Simulation summary

| formula | symmetry | case | theory | remark | mean electron effective mass [electron masses] |
|---|---|---|---|---|---|
| PtZrTiSe₆ | Cm | - | r²SCAN+rVV10 | doubtful | 0.71 |
| MgCdS₂ | P3m1 | +2% biaxial strain in (101̄0), no Poisson relaxation | DFT (r2SCAN) | - | 0.22 |
| Lu₂S₃ (lutetium(III) sulfide) | R3̄m | - | rev-vdW-DF2 | - | 0.54 |
| CO₂ (carbon dioxide) | P4₂/mnm | - | r²SCAN+D3(BJ) | - | 0.70 |
| C₈H₁₀N₂ | P2₁/c | at 2 GPa | HISS | doubtful | 1.38 |
| C8H9BrN2O3 | P-1 | - | rVV10 | doubtful | 4.12 |
| I2Br | C2 | -1% uniaxial strain along [100] | SOGGA | - | 0.73 |
| Na₂SiSe₃ | Cmc2₁ | +1% biaxial strain in (001), no Poisson relaxation | DFT (r2SCAN) | - | 0.34 |
| K₂MgC₂O₆ | R3̄m | - | DFT (PBEsol) | - | 1.10 |
| AsOF | Cc | +3% biaxial strain in (100), no Poisson relaxation | rVV10 | - | 0.77 |
| Pb₄MgS₂Se₃ | R3̄m | - | r²SCAN+SOC | doubtful: the gap is so narrow that the bands may be inverted | 0.28 |
| Ag₃GeF₇ | R3m | +3% uniaxial deformation along [112̄0], cell otherwise fixed | DFT (PBEsol) | - | 0.44 |
| LuOBr | Pmmn | - | rev-vdW-DF2 | - | 0.36 |
| AlAsO₄ (aluminium arsenate) | P1 | - | WC | - | 0.73 |
| MgCu2TiS4 | I-4 | - | DFT-LDA | doubtful | 1.10 |
| K2AsGeH | P21/m | - | r²SCAN+rVV10 | - | 0.19 |